Calculated properties

When a CuYP2S6 monolayer with the CuInP2S6 prototype structure (relaxed from a polar start, dipole pointing up) is calculated with r²SCAN+rVV10 (remark: this method missed its lab check; another form is lower than the polar one), the z of the mobile cation relative to the layer's middle is 1.260 Å.